Simulation summary

At the r2SCAN level, a N atom occupying a S lattice site in vysotskite (PdS) (space group P4$_{2}$/m) (1 of 16 replaced) shows an a of 6.408 angstrom, a unit-cell parameter c of 6.617 angstrom, a ⟨d$_{NN}$⟩ (dopant site, 4-fold coordination) of 2.080 angstrom and a change in cell volume per atom of -2.317 %.
According to r2SCAN, RbKMg2H6 (space group P4/mmm) has an a of 4.046 angstrom and a unit-cell parameter c of 8.093 angstrom.
According to r2SCAN, Fr$_{3}$Cu$_{3}$As$_{2}$ (space group R$\bar{3}$m) has an a of 6.473 angstrom and a unit-cell parameter c of 21.27 angstrom.
According to r2SCAN, Zn substituting for Al in LuAlB2O6 (space group R-3) (1 in 4) has an a of 4.694 angstrom, a unit-cell parameter c of 15.17 angstrom, a ⟨d$_{NN}$⟩ (dopant site, 6-fold coordination) of 2.038 angstrom and a change in cell volume per atom of 1.818 %.
According to PBEsol, Zr$_{2}$TiMnS$_{6}$ (space group R3) has an a of 6.148 angstrom and a unit-cell parameter c of 17.37 angstrom.
At the r2SCAN level, a B atom occupying a C lattice site (site 2 of 7) in Sn$_{2}$Si$_{6}$C$_{7}$Ge (space group Cm) (1 of 14 replaced) shows an a of 22.58 angstrom, a b lattice parameter of 3.241 angstrom, a unit-cell parameter c of 5.823 angstrom, a ⟨d$_{NN}$⟩ (dopant site, 4-fold coordination) of 2.022 angstrom and a change in cell volume per atom of 0.784 %.
At the PBEsol level, ordered In$_{0.125}$Ga$_{0.75}$Al$_{0.125}$N (space group F$\bar{4}$3m) shows an a of 9.094 angstrom.
At the PBEsol level, a Co atom occupying a Mg lattice site in Mg$_{2}$C (space group Fm$\bar{3}$m) (1 of 32 replaced) shows an a of 5.405 angstrom, a ⟨d$_{NN}$⟩ (dopant site, 4-fold coordination) of 2.289 angstrom and a change in cell volume per atom of -1.014 %.
According to PBEsol, N substituting for S in KGdS2 (space group R-3m) (3.85% N) has an a of 4.018 angstrom, a unit-cell parameter c of 21.75 angstrom and a change in cell volume per atom of -0.964 %.
At the r2SCAN level, NbPd (space group P4/mmm) shows an a of 2.799 angstrom, a unit-cell parameter c of 4.111 angstrom, a D$_{calc}$ of 10.28 g/cm3, a mean nearest-neighbor separation of 2.799 angstrom and a shortest interatomic contact of 2.799 angstrom.
At the r2SCAN level, Sr$_{4}$PdZn$_{3}$ (space group Pmm2) shows an a of 4.530 angstrom, a b lattice parameter of 4.550 angstrom and a unit-cell parameter c of 11.76 angstrom.
At the PBEsol level, MgIn2Ga9 (space group P4/mmm) shows an a of 4.104 angstrom and a unit-cell parameter c of 13.63 angstrom.
At the r2SCAN level, a La atom occupying a Ta lattice site in A15 Ta$_{3}$Sn (1 of 24 replaced) shows an a of 5.336 angstrom, a ⟨d$_{NN}$⟩ (dopant site, 14-fold coordination) of 3.199 angstrom and a change in cell volume per atom of 2.441 %.
According to PBEsol, Mn$_{2}$Fe$_{2}$CoNi$_{11}$ (space group Pmmm) has an a of 3.491 angstrom, a b lattice parameter of 6.983 angstrom and a unit-cell parameter c of 7.032 angstrom.
At the r2SCAN level, Ru$_{2}$CuAl$_{3}$ (space group P4/nmm) shows an a of 4.239 angstrom, a unit-cell parameter c of 8.760 angstrom, a D$_{calc}$ of 7.312 g/cm3, a mean nearest-neighbor separation of 2.546 angstrom and a shortest interatomic contact of 2.534 angstrom.
According to PBEsol, a P atom occupying an O lattice site (site 3 of 3) in Ag$_{2}$SeO$_{3}$ (space group P2$_{1}$/c) (x_P = 8.33%) has an a of 4.670 angstrom, a b lattice parameter of 10.64 angstrom, a unit-cell parameter c of 7.107 angstrom, a mean dopant–nearest-neighbour distance of 2.347 angstrom and a change in cell volume per atom of 3.632 %.
At the HSE06 level, a N atom occupying an O lattice site in BaB$_{2}$GeO$_{6}$ (space group R$\bar{3}$) (1 of 24 replaced) shows an a of 4.852 angstrom, a unit-cell parameter c of 17.36 angstrom, a mean dopant–nearest-neighbour distance of 1.429 angstrom and a change in cell volume per atom of 0.634 %.
According to r2SCAN, MnGaSi (space group I4/mmm) has an a of 2.941 angstrom, a unit-cell parameter c of 18.32 angstrom, a D$_{calc}$ of 6.403 g/cm3, a mean nearest-neighbor separation of 2.398 angstrom and a shortest interatomic contact of 2.335 angstrom.
According to r2SCAN+D3(BJ), a Sb atom occupying a Se lattice site (site 1 of 2) in Sn$_{3}$S$_{4}$Se$_{2}$ (space group P3m1) (x_Sb = 25%) has an a of 3.700 angstrom, a unit-cell parameter c of 18.52 angstrom, a ⟨d$_{NN}$⟩ (dopant site, 3-fold coordination) of 3.045 angstrom and a change in cell volume per atom of 1.357 %.
At the r2SCAN level, Si substituting for Ga in Hf4ZnGa (space group P4/mcc) (1 in 4) shows an a of 6.714 angstrom, a unit-cell parameter c of 5.147 angstrom, a ⟨d$_{NN}$⟩ (dopant site, 10-fold coordination) of 2.772 angstrom and a change in cell volume per atom of -0.528 %.
At the PBEsol level, a (10-10) film of Sc$_{3}$RhCu$_{2}$ (slab thickness ca. 8 Å, Miller indices {211} referred to the underlying cubic lattice) shows an a of 4.530 angstrom, a b lattice parameter of 11.10 angstrom, a mean nearest-neighbor separation of 2.628 angstrom and a separation of the outermost nuclei along the surface normal of 6.488 angstrom.
At the r2SCAN level, VGaO$_{2}$ (space group R$\bar{3}$m) shows an a of 2.783 angstrom, a unit-cell parameter c of 19.45 angstrom, a D$_{calc}$ of 5.829 g/cm3, a mean nearest-neighbor separation of 2.003 angstrom and a shortest interatomic contact of 1.970 angstrom.
At the r2SCAN level, Y$_{4}$Au$_{3}$Zn (space group P4/mmm) shows an a of 3.591 angstrom and a unit-cell parameter c of 14.22 angstrom.
At the r2SCAN level, VMo$_{4}$Ir$_{5}$ (space group P4/mmm) shows an a of 2.747 angstrom, a unit-cell parameter c of 19.26 angstrom, a D$_{calc}$ of 15.95 g/cm3, a mean nearest-neighbor separation of 2.724 angstrom and a shortest interatomic contact of 2.674 angstrom.
At the r2SCAN level, Zn substituting for Co in CoNi2AuN (space group P4/mmm) (1 in 6) shows an a of 3.832 angstrom, a unit-cell parameter c of 3.818 angstrom, a ⟨d$_{NN}$⟩ (dopant site, 2-fold coordination) of 2.061 angstrom and a change in cell volume per atom of 0.664 %.
At the HSE06+D3 level, CaMgP$_{2}$Se$_{6}$ (space group R3) shows an a of 6.577 angstrom, a unit-cell parameter c of 20.86 angstrom, a D$_{calc}$ of 3.826 g/cm3, a mean nearest-neighbor separation of 2.320 angstrom and an average interlayer spacing of 6.953 angstrom.
According to PBEsol, an In atom occupying a Zn lattice site in Mn$_{2}$RuZnN (space group P4/mmm) (1 of 8 replaced) has an a of 3.775 angstrom, a unit-cell parameter c of 4.007 angstrom, a ⟨d$_{NN}$⟩ (dopant site, 12-fold coordination) of 2.774 angstrom and a change in cell volume per atom of 0.922 %.
According to r2SCAN+rVV10, ordered Sn$_{0.5}$Ge$_{0.5}$S$_{0.375}$Se$_{0.625}$ (space group Pm) has an a of 9.017 angstrom, a b lattice parameter of 3.905 angstrom and a unit-cell parameter c of 11.12 angstrom.
According to r2SCAN, a Fe atom occupying a Si lattice site (10-fold site) in Ta$_{5}$Si$_{3}$ (space group Fmmm) (1 of 12 replaced) has an a of 9.239 angstrom, a b lattice parameter of 9.234 angstrom, a unit-cell parameter c of 11.88 angstrom, a ⟨d$_{NN}$⟩ (dopant site, 10-fold coordination) of 2.760 angstrom and a change in cell volume per atom of 0.292 %.
At the r2SCAN level, Ba$_{2}$MgH$_{6}$ (space group Fm$\bar{3}$m) shows an a of 8.090 angstrom.
At the r2SCAN level, an In atom occupying a Sn lattice site in Sc$_{3}$Pd$_{2}$NiSn$_{3}$ (space group P31m) (1 of 9 replaced) shows an a of 7.439 angstrom, a unit-cell parameter c of 3.500 angstrom, a ⟨d$_{NN}$⟩ (dopant site, 4-fold coordination) of 2.736 angstrom and a change in cell volume per atom of -0.230 %.
According to r2SCAN, Al substituting for Pt in L12 PtNi3 (space group Pm-3m) (1 in 8) has an a of 3.615 angstrom, a ⟨d$_{NN}$⟩ (dopant site, 12-fold coordination) of 2.532 angstrom and a change in cell volume per atom of -0.656 %.